Simulation summary

r²SCAN run on Co9Nb2Ta, (0001)-oriented slab, about 12 Å thick, orientation given in the ordered crystal's axes, with aluminum in place of the outermost cobalt finished: density of electronic states g(E) within roughly 0.2 eV on either side of the Fermi level = 0.579 states/eV per atom, spin polarization P close to the Fermi level = -31.84 %, largest on-site spin moment = 0.648 μ_B
PET-OMat-S (machine-learned potential) run on Al5As6In [No. 157] finished: incompressibility = 65 GPa
GAM run on Al8Ti [No. 139], (001) slab, 7.8 Å thin film finished: work function = 4.16 eV
r2SCAN+SOC run on CaLa2Pt2 [No. 127] (remark: doubtful: it includes the strain energy of another functional's geometry) finished: E_form = -0.99 eV atom⁻¹
r2SCAN+D3(BJ)-ATM run on HgZn5Te6 [P-4m2], neutral Te vacancy (site 2 of 3), 24-atom cell finished: theoretical largest energy gap near the Fermi level = 1.276 eV, theoretical gap between the highest occupied and lowest unoccupied levels = 1.276 eV
r²SCAN run on At2Cd [No. 43] finished: theoretical energy band gap = 2.00 eV
DFT-LDA run on chalcopyrite MgP2Si [No. 122], Na_Mg center, 1/16 substitution (remark: doubtful) finished: M_tot per cell = 0.018 μ_B, largest on-site spin moment = 0.001 μ_B
GGA-PBEsol run on Mg11NiSr [No. 12], neutral V_Ni center, 52-site supercell finished: density of electronic states g(E) within roughly 0.4 eV on either side of the Fermi level = 0.544 states/eV per atom